Calculated properties

monoclinic SnFeLaBaO6 (Pc), AFM, alternating (001) planes | r²SCAN | largest spin moment on one atom 4.022 μB | energy relative to the ferromagnetic start -38.78 meV per Fe atom
triclinic Cu3As2O8 (P-1) | PBEsol (remark: not the ground state) | largest spin moment on one atom 0.540 μB
VPt2Al4 (R-3m), +1% uniaxial strain along [1-100] | PBEsol (remark: not the ground state; doubtful: the result may have an error that comes from the set-up or the analysis) | largest spin moment on one atom 1.990 μB
cubic Mo3Fe intermetallic (Pm-3n), in the unit cell of V3Fe | HISS | largest spin moment on one atom 2.736 μB | Poisson's ratio (Hill average) 0.352 | longitudinal speed of sound in a polycrystal 8.194 km/s | transverse speed of sound in a polycrystal 3.912 km/s | elastic Debye temperature 575.0 K
antifluorite ReK2Cl6 | HSE12 (remark: not the ground state) | largest spin moment on one atom 2.683 μB | median energy of the optical transitions 11.13 eV [experiment: ordered moment = 2.6 μB (for Re, neutron diffraction)]
TaNbVO6 (Cm), spins parallel | WC | largest spin moment on one atom 1.977 μB
tetragonal CsTlRuBr6 (cesium thallium ruthenium bromide) (I-4m2) | HSE06 | largest spin moment on one atom 1.665 μB
orthorhombic AgTlMnTe2 (silver thallium manganese telluride) (F222), at a pressure of 2 GPa | r²SCAN | largest spin moment on one atom 4.235 μB
trigonal Na2IrF6 (sodium iridium fluoride) (P-31m) | MS-B86bl | largest spin moment on one atom 0.747 μB
cubic KFeO3 (potassium iron oxide) (Pm-3m) | PBEsol | largest spin moment on one atom 2.430 μB | Poisson's ratio (Hill average) 0.207 | longitudinal speed of sound in a polycrystal 7.651 km/s | transverse speed of sound in a polycrystal 4.651 km/s | elastic Debye temperature 694.8 K
CrSO6 (P4/mmm) | HSE06 | largest spin moment on one atom 1.581 μB
zircon VGdO4 | DD-RSH-CAM | largest spin moment on one atom 6.920 μB